compound	space group	system	method	remark	result
amorphous indium gallium zinc oxide with an atomic ratio of In:Ga:Zn = 2:1:2	-	O atom (of those within 4 Å) whose 1s level changes most at an O vacancy (charge +2)	r2SCAN with a full core hole	such values missed their lab check; a learned potential made the glass; some sites include a lasting rearrangement of the glass	shift of the onset of the O K-edge absorption (relative to the same atom without the defect, mean over 31 sites) -0.14 eV; shift of the onset of the O K-edge absorption (relative to the same atom without the defect, lowest of 31 sites) -1.22 eV; shift of the onset of the O K-edge absorption (relative to the same atom without the defect, highest of 31 sites) 1.02 eV; scatter (1σ) of the shift of the onset of the O K-edge absorption (over 31 sites) 0.46 eV; shift of the onset of the O K-edge absorption (relative to the same atom without the defect, mean over the 3 sites where it's bonded to 2 In and 1 Ga) -0.11 eV; shift of the onset of the O K-edge absorption (relative to the same atom without the defect, mean over the 5 sites where it's bonded to 2 In, 1 Ga and 1 Zn) -0.27 eV
cubic AlIr	Pm3̄m	Hf diffusion by exchange with a vacancy, starting from Hf_Ir + V_Ir, lowest-energy pair with Hf moved to the Al site	DFT-r2SCAN	not checked against measurements; the ideal crystal is unstable in this method; an upper bound; activation energies built on it missed their lab check	migration barrier (in all three dimensions) 4.47 eV; top of the highest hop in which the guest moves (above the lowest guest-vacancy pair) 2.07 eV
an O vacancy with added H near the interface of amorphous HfO2 on monolayer WS2	-	1.1 Å into the amorphous HfO2 from interface 1	r2SCAN+rVV10	one site in one model; shallow levels aren't counted; the passivant doesn't stay bonded at the defect; includes a wider rearrangement of the stack	stable charge with the Fermi level at the VBM of monolayer WS2 3 e; stable charge with the Fermi level at the CBM of monolayer WS2 1 e
reconstructed clean m-HfO₂(001) surface, subsequently with O exchanged for 2 F (2.8 per nm²)	-	recoil ejection of HfF from the surface, HfF (bridging ligands included) given a 21.16 eV kick normal to and out of the surface, 4 Hf-O, 1 Hf-F and 1 F-Hf bonds to the surface, Hf lying 1.21 Å below the top atom, 1.06 nm² lateral cell, 0 K, one MD run, desorbing fragment = kicked atoms with retained ligands, minus any that broke loose	r2SCAN molecular dynamics	-	rise of the departing fragment (at 13.07 fs) 0.58 Å; rise of the departing fragment (at 23.72 fs) 1.02 Å; rise of the departing fragment (at 37.65 fs) 1.55 Å; rise of the departing fragment (at 52.64 fs) 2.05 Å; rise of the departing fragment (at 69.54 fs) 2.54 Å; rise of the departing fragment (at 90.71 fs) 3.04 Å
alpha-Al2O3	R-3c	Ni on Al's site, charge 0, spin 1/2, about C1 symmetry, nucleus: O with 3 Al at 1.83 to 1.93 Å and 1 Ni at 1.96 Å, 1.96 Å from the atom with the most spin	PBEsol on HSE06 geometries	-	isotropic ¹⁷O hyperfine coupling a -44.7 MHz; axial ¹⁷O hyperfine coupling b (A∥ = a + 2b) -13.9 MHz; quadrupole coupling eQVzz/h of ¹⁷O 2.89 MHz; net spin on the atom (in its Voronoi cell) 0.080 electrons
orthorhombic ZnMgO₂	Pmc2₁	Pd(Mg), alloy with ordered site occupancies	DFT-HSE06	-	distance from the Pd atom to its nearest neighbour, O (charge +2) 1.99 Å; displacement of the Pd atom from the lattice site (charge +2) 0.34 Å; distance from the Pd atom to its nearest neighbour, O (charge +1) 2.03 Å; displacement of the Pd atom from the lattice site (charge +1) 0.02 Å; distance from the Pd atom to its nearest neighbour, O (charge 0) 2.13 Å; displacement of the Pd atom from the lattice site (charge 0) 0.15 Å
aqueous H₂O₂ etch step on an oxidized Ti nitride surface (cluster Ti(OH)₃-NHTi(OH)₃, Ti-N bond broken, O-O bond kept)	-	pathway with the entering group first bound to the metal, at 1 M etchant with 3 more explicit waters	PBE0-D3(BJ)/SMD//B3LYP-D4	this method missed its lab check; includes the metal's uptake of water; the metal may hold too few waters; forms with a further bridge, which can be much lower, were left out	Gibbs energy of the fourth transition state relative to the separated reactants (Ti-N breaks and H transfer, 25 °C) -24.7 kJ/mol; Gibbs energy of the product complex relative to the separated reactants (25 °C) -112.7 kJ/mol
a-SiO₂ (4.1 Si-CH₃/nm²)	-	C atom (in C7H6O; bonded to H and 2 C; one of 5 alike) of reacted benzaldehyde (turned into C8H9O (with CH3 from the slab, on Si)), at a coverage of 0.69/nm²	PBEsol ΔSCF on r2SCAN+rVV10 geometries	not checked against measurements; one small patch, and a learned potential made the glass; other products may be lower	core-level C 1s binding-energy shift (relative to C bonded to H and 2 C in gaseous benzaldehyde, a mean over 5 such atoms) -1.64 eV
Si₂H₆* on PF₃-precovered Si-terminated t-MoSi₂(112) (4.0 PF₃ per nm²)	-	A = 1.24 nm²	RPBE//rev-vdW-DF2	the same calculation in rev-vdW-DF2 missed its lab check on clean surfaces; the surface itself rearranges; the layer rearranges into a lower form than its reference; an adsorbed state may be short-lived; the layer has a lower arrangement that the search missed; the search may have missed a lower arrangement of the layer	adsorption energy (negative if bound) 0.24 eV; change in adsorption energy from the clean surface (positive if weaker) 0.03 eV
pristine TiN(100)	-	one impact of a neutral 25 eV Cl atom, incidence angle 0° from the normal, aimed 0.1 Å from the highest Ti, line passing an Ti (depth 0.2 Å) at 0.10 Å and an N (depth 2.2 Å) at 0.10 Å, 0 K, depths below the host's topmost atom, negative if above	r2SCAN molecular dynamics	one trajectory, not a mean	distance from the projectile to its nearest atom (at 44.7 fs) 3.13 Å
amorphous indium gallium zinc oxide with an atomic ratio of In:Ga:Zn = 1:4:1	-	O atom (bonded to 2 Ga and 1 Zn; 3.98 Å from the defect) at interstitial H (charge -1; as a hydroxyl; nearest metals Zn at 2.3 Å, Ga at 2.3 Å, In at 2.5 Å, Ga at 2.8 Å and Ga at 3.0 Å)	LAK on r2SCAN geometries	such values missed their lab check; a learned potential made the glass; metals trap two of the electrons, and in HSE06 such forms are almost never as stable as charge +1	quadrupole coupling C_Q of ¹⁷O 3.81 MHz
antipolar orthorhombic (Pbca) ZrO₂ doped with 6.25 cat.% Sn	-	epitaxial constraint: polar phase (111), biaxial strain -2%, orientation of lowest energy for this phase, 1 SQS, Zr₃₀Sn₂O₆₄	DFT (LDA)	not checked against measurements	shortest edge of the pseudocubic cell 4.957 Å; middle edge of the pseudocubic cell 4.997 Å; longest edge of the pseudocubic cell 5.172 Å
monoclinic Al₇ScN₈	Cm	Ag(Al), ordered alloy, Wyckoff position 2a, coordinated by 4 N at an average distance of 1.91 Å	DFT-HSE06	-	zero phonon line (electron capture at charge -1) 3.10 eV; relaxation energy (electron capture at charge -1) 0.56 eV; mean phonon energy (electron capture at charge -1) 79 meV; lower bound on the Huang Rhys factor (electron capture at charge -1) 7.1; classical barrier to nonradiative capture (electron capture at charge -1) 2.91 eV; emission peak if radiative (electron capture at charge -1) 2.54 eV
bare RuO₂(110) surface	-	ordered monolayer of the sulfonic acid C8H18O3S (R-SO3H → RSO3* + H*, R = octyl, H* on a surface anion)	optB88-vdW on rev-vdW-DF2 geometries	this kind of calculation missed its lab check; r2SCAN+rVV10's magnetism here may be an artefact; at one density or more, not every molecule is bonded to the surface; at one density or more, protons moved, so the layer isn't quite the equation's product; at one density or more, without spin, though the layer may be magnetic	packing density with the lowest energy per molecule (out of 2.55, 3.4 and 5.1) 2.55 molecules/nm²
α-In₂Se₃-type monolayer of Ga₂SSe₂ (Se-Ga-S-Ga-Se from the bottom)	-	homogeneous switching at fixed lattice constants, s = 0 with the fourfold metal on the lower side and the sixfold on the upper, s the path length over all atoms	r2SCAN+rVV10	not checked against measurements	electrostatic potential step at s = 0.32 Å (vacuum above minus below) -1.33 V; electrostatic potential step at s = 0.63 Å (vacuum above minus below) -1.19 V; electrostatic potential step at s = 0.95 Å (vacuum above minus below) -0.97 V; electrostatic potential step at s = 1.27 Å (vacuum above minus below) -0.72 V; electrostatic potential step at s = 1.62 Å (vacuum above minus below) -0.46 V; electrostatic potential step at s = 1.98 Å (vacuum above minus below) -0.22 V
tetragonal iridium oxide (IrO₂)	P4₂/mnm	Y(Ir), element-rich limits at μi = μi(pure element) or where a vacancy formation energy reaches zero, other compounds neglected	optB86b-vdW on r2SCAN geometries	not checked against measurements	solution energy (Ir-rich, Y from bulk Y) -5.76 eV; solution energy (O-rich, Y from bulk Y) -8.60 eV